With r2SCAN+rVV10 with HSE06 band edges, we obtain for orthorhombic RuP2(010) with a cubic FeCo(110) overlayer (remark: this method failed a lab check: a barrier's change between two metals on one substrate) an electron barrier of 0.00139 eV and a hole barrier of 1.04 eV.
Calculations on P4/mmm MnAl(001) on P63/mmc La(0001) with r2SCAN+rVV10 yield a work of separation of 2.59 J/m², a shortest distance across of 3.11 Å and a contact potential of 1.11 eV.
With r2SCAN+rVV10, we obtain for rhombohedral PdCoO2(01-12) on top of cubic GaSb(110) (remark: this method failed a lab check: work of separation) a work of separation of 1.18 J/m².
With r2SCAN+rVV10, we obtain for P-3m1 Ba3MgNb2O9(11-20) on F-43m InP(110) a work of separation of 0.971 J/m², a shortest distance across of 2.18 Å and an interface dipole of -1.31 eV.
Calculations on hexagonal Ti(10-10) on top of tetragonal BaNb7O9(001) with r2SCAN+rVV10 yield a work of separation of 2.89 J/m², a shortest distance across of 1.98 Å and a contact potential of 0.893 eV.
Calculations on a vertical BiITe/BiOBr heterostructure of monolayers with r2SCAN+rVV10 with HSE06 band edges (remark: this method failed a lab check: barrier for holes) yield a hole barrier from the lower sheet into the upper of -2.15 eV.
Calculations on P-3m1 Sb2Te(0001) on Pnma CaMnO3(010) with r2SCAN+rVV10 (remark: this method failed a lab check: work of separation) yield a work of separation of 0.758 J/m².
With DFT (r2SCAN), we obtain for the magnesium rhodium aluminum boride Mg2Rh5AlB2 in P4/mbm a volume of 13 Å³ per atom.
With r2SCAN+rVV10 with HSE06 band edges, we obtain for perovskite YScO3(100) with a TiSi2(021) (Cmcm) overlayer (remark: this method failed a lab check: a barrier's change between two metals on one substrate) an electron barrier of 2.25 eV and a hole barrier of 4.05 eV.
Calculations on the barium tantalum niobium oxide BaTa2Nb2O6 in P4/mmm (partner: Ag(001), face: (0 0 1)) with DFT (r2SCAN) yield a work of adhesion to Ag(001) by r2SCAN of 0.81 J/m² and a wetting ratio with Ag(001) by r2SCAN of 0.41.
With r2SCAN+rVV10 with HSE06 band edges, we obtain for cubic SrF2(111) with a CaFe2O4-type SrY2O4(001) overlayer a valence offset (film less substrate) of 3.30 eV and a conduction offset (film less substrate) of -0.465 eV.
With r2SCAN+rVV10, we obtain for tetragonal Mo5Ge3(100) on top of tetragonal TaAs(001) a shortest distance across of 2.63 Å and a contact potential of -0.283 eV.
Calculations on monoclinic Ba2Bi2O5(100) with a fcc Al(111) overlayer with r2SCAN+rVV10 with HSE06 band edges (remark: this method failed a lab check: a barrier's change between two metals on one substrate) yield an electron barrier of 0.447 eV and a hole barrier of 2.28 eV.
Calculations on Cmcm CrB(021) on Fm-3m Cu(111), fit 4 with r2SCAN+rVV10 yield a work of separation of 4.01 J/m², a shortest distance across of 1.95 Å and a contact potential of 0.516 eV.
With r2SCAN+rVV10, we obtain for a film of Ag(001) on ZrO2(101) (tetragonal zirconia type) a spacing of 2.15 Å.
With DFT (r2SCAN), we obtain for Y6C3Se2 in C2/m an energy of formation of -1.1 eV per atom.
Calculations on half-Heusler NbFeSb(100) on top of cubic Si(100) with r2SCAN+rVV10 yield a work of separation of 2.57 J/m², a shortest distance across of 2.15 Å and an interface dipole of -0.809 eV.
Calculations on a vertical ZrSeS/ZrS2 heterostructure of monolayers with r2SCAN+rVV10 with HSE06 band edges (remark: this method failed a lab check: barrier for holes) yield a hole barrier from the lower sheet into the upper of -0.743 eV.
With r2SCAN+rVV10 with HSE06 band edges, we obtain for P-6m2 TaN(10-11) on I-42d ZnSiAs2(110), fit 2 (remark: this method failed a lab check: a barrier's change between two metals on one substrate) an electron barrier of 1.12 eV and a hole barrier of 0.575 eV.
Calculations on TaRuTe4 (2L) with r2SCAN+rVV10 yield a normal stiffness of 43.7 GPa/nm, a shear stiffness of 19.4 GPa/nm and a gap between the layers' outermost nuclei of 2.78 Å.
With r2SCAN+rVV10, we obtain for cubic NiAl(111) on top of rhombohedral RbLuO2(0001) a shortest distance across of 3.43 Å and an interface dipole of 2.99 eV.
With r2SCAN+rVV10 with HSE06 band edges, we obtain for a film of Ir(111) on scheelite-structured CaMoO4(001) an electron barrier of 0.976 eV.
Calculations on Fm-3m Au(100) on R-3m AgScO2(01-12) with r2SCAN+rVV10 yield a shortest distance across of 2.39 Å and an interface dipole of 0.674 eV.
Calculations on orthorhombic Cs2S3(110) on top of rhombohedral Bi2Te3(0001) with r2SCAN+rVV10 yield a work of separation of 0.204 J/m², a shortest distance across of 3.42 Å and an interface dipole of -1.04 eV.
With r2SCAN+rVV10 with HSE06 band edges, we obtain for orthorhombic SiSe2(110) with a tetragonal Bi2OS2(001) overlayer a valence offset (film less substrate) of 0.735 eV and a conduction offset (film less substrate) of -0.982 eV.
Calculations on monoclinic Pb2O3(10-1) on top of perovskite SrBiO3(010) with r2SCAN+rVV10 yield a work of separation of 1.42 J/m², a shortest distance across of 2.18 Å and an interface dipole of 0.280 eV.
With r2SCAN+rVV10 with HSE06 band edges, we obtain for Pnma CaTiO3(010) on P63mc ZnO(11-20) a valence offset (film less substrate) of -0.385 eV and a conduction offset (film less substrate) of 1.02 eV.
Calculations on fcc Cu(111) on top of cubic LaCd(110), lattice match 2 with r2SCAN+rVV10 yield a work of separation of 2.45 J/m², a shortest distance across of 2.58 Å and a contact potential of 1.53 eV.
Calculations on orthorhombic Ag2O3(010) on top of rhombohedral LaAlO3(01-12) with r2SCAN+rVV10 yield a shortest distance across of 2.03 Å.
Calculations on a vertical LaOI/GaS heterostructure of monolayers with r2SCAN+rVV10 yield a binding energy of 10.9 meV/Å², a spacing of 3.63 Å and an interface dipole of -0.0267 eV.
With r2SCAN+rVV10, we obtain for hcp Lu(0001) on top of tetragonal ZrO2(101) a shortest distance across of 2.07 Å and an interface dipole of -0.214 eV.
Calculations on P63/mmc NiSb(10-10) on Im-3m W(100), fit 2 with r2SCAN+rVV10 yield a work of separation of 3.33 J/m², a shortest distance across of 2.57 Å and a contact potential of 0.345 eV.